Computed values

Q: What does r2SCAN meta-GGA give for monoclinic gallium orthotantalate (GaTaO$_{4}$) [C2/m] (T = 600 K)?
A: The median mean free path of heat-carrying phonons is 27 nm, the median heat-carrier speed is 2.8 km/s and the τ$_{median}$ of heat-conducting phonons is 7.1 ps.

Q: What does r²SCAN + spin-orbit coupling give for electrons in Ba9Ge4O [I4/m] (remark: The undoped crystal's own electrons and holes change the coefficient by 10 μV/K or more up to 10¹⁹ per cm³ at 600 K and up to 10²⁰ at 900 K, and the second set's often at heavier doping and lower temperature too. Those values hang on the gap, and on giving electrons and holes the same relaxation time. r2SCAN usually makes a gap too narrow. HSE06 gives these bands a gap of 0.39 eV)?
A: The thermoelectric power at 900 K and a carrier density of 1e+18 cm⁻³ is -161 μV K⁻¹, the thermoelectric power at 900 K and a carrier density of 1e+19 cm⁻³ is -178 μV K⁻¹, the thermoelectric power at 900 K and a carrier density of 1e+20 cm⁻³ is -208 μV K⁻¹ and the thermoelectric power at 900 K and a carrier density of 1e+21 cm⁻³ is -85 μV K⁻¹.